Computed values

- Sc2SnN [P63/mmc]: SG4 atomic volume 17 Å3/atom